With HSE06+D3(BJ), we obtain for WTaSSe3 (P3m1, no. 156) an electronic density of states near the Fermi level (within about 0.4 eV) of 0.287 states/eV per atom.

Calculations on the neutral palladium vacancy in ZnPd2Mg (I4/mmm, no. 139) (32 atoms per supercell) with HSEsol yield an electronic density of states near the Fermi level (within about 0.4 eV) of 0.228 states/eV per atom.